DFT (r2SCAN) run on CaMg2N2 (P-3m1) finished: highest phonon frequency ω_max = 657 1/cm, highest Γ-point LO phonon wavenumber = 657 1/cm, centroid of the phonon DOS = 350 1/cm, first-moment Debye temperature = 672 K, largest phonon band gap = 0 1/cm, phonon zero-point energy EZP = 65.2 meV per atom
DFT (r2SCAN) run on LiH3As2O7 (C2/m) finished: highest phonon frequency ω_max = 3580 1/cm, highest Γ-point LO phonon wavenumber = 3580 1/cm, centroid of the phonon DOS = 717 1/cm, first-moment Debye temperature = 1375 K, largest phonon band gap = 1440 1/cm, phonon zero-point energy EZP = 133.3 meV per atom
r2SCAN+rVV10 run on TlTbP2Se6 (P21) finished: highest phonon frequency ω_max = 508 1/cm, highest Γ-point LO phonon wavenumber = 507 1/cm, centroid of the phonon DOS = 172 1/cm, first-moment Debye temperature = 329 K, largest phonon band gap = 128 1/cm, phonon zero-point energy EZP = 31.9 meV per atom
r2SCAN+U run on KCaUCl6 (P-31c) finished: highest phonon frequency ω_max = 276 1/cm, highest Γ-point LO phonon wavenumber = 276 1/cm, centroid of the phonon DOS = 134 1/cm, first-moment Debye temperature = 258 K, largest phonon band gap = 35 1/cm, phonon zero-point energy EZP = 25.0 meV per atom
DFT (r2SCAN) run on CaMg2MnSe4 (I4/mmm) finished: highest phonon frequency ω_max = 287 1/cm, highest Γ-point LO phonon wavenumber = 287 1/cm, centroid of the phonon DOS = 147 1/cm, first-moment Debye temperature = 282 K, largest phonon band gap = 0 1/cm, phonon zero-point energy EZP = 27.4 meV per atom
DFT (r2SCAN) run on Ba2CuTaO6 (Fm-3m) finished: highest phonon frequency ω_max = 754 1/cm, centroid of the phonon DOS = 296 1/cm, first-moment Debye temperature = 568 K, largest phonon band gap = 72 1/cm, phonon zero-point energy EZP = 55.0 meV per atom, specific heat at constant volume at 298 K = 0.335 J g⁻¹ K⁻¹
DFT (r2SCAN) run on CaTi5O11 (Pnma) finished: highest phonon frequency ω_max = 922 1/cm, highest Γ-point LO phonon wavenumber = 922 1/cm, centroid of the phonon DOS = 383 1/cm, first-moment Debye temperature = 735 K, largest phonon band gap = 0 1/cm, phonon zero-point energy EZP = 71.2 meV per atom
DFT (r2SCAN) run on MgAl(HPO4)(PO4)·2H2O (P21) finished: highest phonon frequency ω_max = 3759 1/cm, highest Γ-point LO phonon wavenumber = 3759 1/cm, centroid of the phonon DOS = 813 1/cm, first-moment Debye temperature = 1560 K, largest phonon band gap = 1191 1/cm, phonon zero-point energy EZP = 151.2 meV per atom
r2SCAN+rVV10 run on AgSc5Se8 (F-43m) finished: highest phonon frequency ω_max = 308 1/cm, highest Γ-point LO phonon wavenumber = 308 1/cm, centroid of the phonon DOS = 159 1/cm, first-moment Debye temperature = 304 K, largest phonon band gap = 17 1/cm, phonon zero-point energy EZP = 29.5 meV per atom
DFT (r2SCAN) run on CaCu5-type YFe5 finished: highest phonon frequency ω_max = 335 1/cm, centroid of the phonon DOS = 178 1/cm, first-moment Debye temperature = 341 K, largest phonon band gap = 0 1/cm, phonon zero-point energy EZP = 33.0 meV per atom, specific heat at constant volume at 298 K = 0.380 J g⁻¹ K⁻¹
DFT (r2SCAN) run on YAu2Si2 (I4/mmm) finished: highest phonon frequency ω_max = 481 1/cm, centroid of the phonon DOS = 168 1/cm, first-moment Debye temperature = 323 K, largest phonon band gap = 137 1/cm, phonon zero-point energy EZP = 31.3 meV per atom, specific heat at constant volume at 298 K = 0.214 J g⁻¹ K⁻¹
r2SCAN+rVV10 run on KNdS2 (R-3m) finished: highest phonon frequency ω_max = 296 1/cm, highest Γ-point LO phonon wavenumber = 296 1/cm, centroid of the phonon DOS = 165 1/cm, first-moment Debye temperature = 317 K, largest phonon band gap = 0 1/cm, phonon zero-point energy EZP = 30.8 meV per atom
r2SCAN+rVV10 run on WOBr4 (I4) finished: highest phonon frequency ω_max = 953 1/cm, highest Γ-point LO phonon wavenumber = 841 1/cm, centroid of the phonon DOS = 188 1/cm, first-moment Debye temperature = 361 K, largest phonon band gap = 376 1/cm, phonon zero-point energy EZP = 35.0 meV per atom
DFT (r2SCAN) run on Li2CdSiO4 (Pnma) finished: highest phonon frequency ω_max = 997 1/cm, highest Γ-point LO phonon wavenumber = 997 1/cm, centroid of the phonon DOS = 436 1/cm, first-moment Debye temperature = 837 K, largest phonon band gap = 188 1/cm, phonon zero-point energy EZP = 81.1 meV per atom
r2SCAN+rVV10 run on SbSiTe3 (R-3) finished: highest phonon frequency ω_max = 498 1/cm, centroid of the phonon DOS = 139 1/cm, first-moment Debye temperature = 266 K, largest phonon band gap = 144 1/cm, phonon zero-point energy EZP = 25.8 meV per atom, specific heat at constant volume at 298 K = 0.221 J g⁻¹ K⁻¹
DFT (r2SCAN) run on SrBiF7 (P21/m) finished: highest phonon frequency ω_max = 574 1/cm, highest Γ-point LO phonon wavenumber = 574 1/cm, centroid of the phonon DOS = 260 1/cm, first-moment Debye temperature = 498 K, largest phonon band gap = 66 1/cm, phonon zero-point energy EZP = 48.3 meV per atom